DFT results

At the SevenNet-0+D3(BJ) (machine-learned potential) level, Zr4Se3S in C2 shows a Voigt–Reuss–Hill shear modulus of 39.94 GPa, a Young's modulus E in the Hill approximation of 108.2 GPa, a highest Γ-point phonon frequency of the simulation cell of 285.0 cm⁻¹, a mixing enthalpy with respect to I41md ZrS and I41md ZrSe of 3.833 meV per atom, a VRH Poisson's ratio of 0.354 and an aggregate compressional wave velocity VP of 5.083 km/s. At the PET-OMAD-S+D3(BJ) (machine-learned potential) level, MgZnO2 in Pmmn shows a Voigt–Reuss–Hill shear modulus of 99.74 GPa, a Young's modulus E in the Hill approximation of 254.8 GPa, a VRH Poisson's ratio of 0.277, an aggregate compressional wave velocity VP of 7.732 km/s, a shear sound speed (polycrystalline) of 4.292 km/s and a θD^el of 676.1 K. According to PET-OMat-S (machine-learned potential), Pt5PdZn4 in P4/mmm has a Voigt–Reuss–Hill shear modulus of 60.61 GPa, a Young's modulus E in the Hill approximation of 163.2 GPa, a C11 of 278.8 GPa, a C12 of 106.1 GPa, a C13 of 151.6 GPa and a C33 of 214.1 GPa. At the GGA-PBEsol level, CdIn2GeAs4 in I-42m shows a Voigt–Reuss–Hill shear modulus of 27.75 GPa, a Young's modulus E in the Hill approximation of 71.99 GPa, a C11 of 84.73 GPa, a C12 of 46.45 GPa, a C13 of 47.38 GPa and a C33 of 80.39 GPa. At the MACE-MPA-0 (machine-learned potential) level, Ta4AlSi in I422, tetragonal shows a Voigt–Reuss–Hill shear modulus of 91.05 GPa, a Young's modulus E in the Hill approximation of 240.4 GPa, a C11 of 330.2 GPa, a C12 of 193.1 GPa, a C13 of 163.7 GPa and a C33 of 311.6 GPa. According to MACE-MPA-0 (machine-learned potential), Hf2RuSi2 in P4/mbm, tetragonal has a Voigt–Reuss–Hill shear modulus of 76.60 GPa, a Young's modulus E in the Hill approximation of 200.1 GPa, a C11 of 229.7 GPa, a C12 of 163.9 GPa, a C13 of 134.7 GPa and a C33 of 227.9 GPa. According to PET-MAD-S 1.6 (machine-learned potential), Ca2LaCu in P4mm, tetragonal has a Voigt–Reuss–Hill shear modulus of 14.84 GPa, a Young's modulus E in the Hill approximation of 37.71 GPa, a C11 of 54.12 GPa, a C12 of 10.45 GPa, a C13 of 17.97 GPa and a C33 of 45.15 GPa. At the PET-OMat-S (machine-learned potential) level, CoNiZn2 in Fm-3m, cubic shows a Voigt–Reuss–Hill shear modulus of 67.37 GPa, a Young's modulus E in the Hill approximation of 176.3 GPa, a C11 of 192.3 GPa, a C12 of 134.0 GPa, a C44 of 116.7 GPa and a VRH Poisson's ratio of 0.308.